We ran SevenNet-0 (machine-learned potential) on Ir5Al6 (space group Immm) and found that its bulk modulus is 165 GPa. When AgAu$_{3}$Pd$_{4}$Zn$_{2}$ (space group No. 38) is calculated with PET-OMAD-S (machine-learned potential), the bulk modulus is 160 GPa. When Zr2CrTi2Mn (space group Cmcm) is calculated with PET-OMat-S (machine-learned potential), the bulk modulus is 120 GPa. We ran MACE-MPA-0 (machine-learned potential) on Zr3Ti3CoSe2 (space group P-62m) and found that its bulk modulus is 145 GPa. When BaBi$_{2}$CaLi$_{2}$ (space group No. 12) is calculated with HSE06, the bulk modulus is 32 GPa. When Fe$_{3}$Pd$_{2}$Rh (space group No. 65) is calculated with MACE-MPA-0 (machine-learned potential), the bulk modulus is 169 GPa. When FeMn$_{4}$Rh$_{7}$Si$_{4}$ (space group No. 215) is calculated with PET-OMat-S (machine-learned potential), the bulk modulus is 210 GPa. We ran PBEsol on Rb2CaSn2Se4 (space group C2/m) and found that its bulk modulus is 23 GPa.